InS [P63mc] / r2SCAN+rVV10 / density: 4.63 g/cm³ / energy above competing phases: 18 meV/atom / cohesive energy: 3.55 eV/atom [observed: InS (Pnnm): density 5.18 g/cm³]
ZnBi3PbLi3Cl16 [No. 3] / r2SCAN+rVV10 / formation energy: -1.47 eV/atom
ordered PtTe0.25Se0.75 [No. 8] / vdW-DF3-opt2 / magnetic moment: 0.00 μB/atom
KrF2 [No. 139] / PBE0 / computed band gap: 6.40 eV
NH4H2PO4 [No. 19] / HSE06 hybrid DFT / computed least direct gap: 7.27 eV [observed: NH4H2PO4 (I-42d): optical gap 6.8 eV (approximate one-photon absorption edge)]
Mo5Si3Te3Se7S6 [Pm], gap: HSE06, wavelength: 589, thickness: 500 / r2SCAN+rVV10 with independent particles and HSE06's gap, where absorption reaches 1 per μm / photon energy at which absorption reaches 1 per μm: 1.78 eV
scandium niobium beryllium silicide (Sc3NbBe4Si4) [No. 164], (11-28) facet / r2SCAN meta-GGA / surface energy: 1.86 J/m2
MnNiBiTlO6 [No. 2] / r2SCAN+U / volume: 11.3 Å³/atom
LiReO4 [I41/a] / r2SCANh / computed least direct gap: 5.05 eV / density: 5.57 g/cm³ / energy above competing phases: 72 meV/atom [observed: LiReO4 (phase not stated): density 4.61 g/cm³]
SiC4 [No. 224], temperature: 900, bands: hse06, carriers: holes, doping: 19 / strained cells' levels (r2SCAN, without spin-orbit coupling) / holes' deformation potential: 2.4 eV
Sc5As4Se [No. 87] / a learned potential, harmonic, on a structure that the potential relaxed and DFT didn't / lowest optical phonon at Γ (negative if imaginary) by a learned potential: 108 cm⁻¹ / highest phonon at Γ without the LO shift by a learned potential: 260 cm⁻¹ / lowest phonon among the waves that double the cell (negative if imaginary) by a learned potential: 74 cm⁻¹ / most imaginary phonon (negative, or 0 if there is none) by a learned potential: 0 cm⁻¹ / top of the phonon spectrum by a learned potential: 283 cm⁻¹ / mean phonon frequency by a learned potential: 188 cm⁻¹
barium aluminum silicide (Ba3Al7Si16) [No. 218], (110) facet / r2SCAN meta-GGA / surface energy: 0.89 J/m2
HfP2O7 [No. 2] / r2SCAN meta-GGA / magnetic moment: 0.00 μB/atom
CuPt9CsSiAs2 [No. 38] / r2SCAN meta-GGA / shear modulus: 47 GPa / Young's modulus: 121 GPa
PbBiFeHfO6 [R3], (01-12) surface / r2SCAN+U / surface energy: 0.86 J/m2
niobium germanide (NbGe2) [No. 70], (111) facet / r2SCAN meta-GGA / work function: 4.58 eV